Simulation summary

[DFT-PBE] δ-TiH2 (space group Fm-3m), (110) surface, 14.1 Å film: distance between the top and bottom atomic planes of the slab = 12.61 Å, minimum distance between any two atoms = 1.793 Å
[DFT-PBE] trigonal Ag2CuAl3 (space group P3m1, no. 156), gallium replacing aluminum (next to 3 Ag and 9 Al), sublattice concentration 1/12: electronic DOS in a window of about ±0.4 eV centered on the Fermi energy = 0.311 states/eV per atom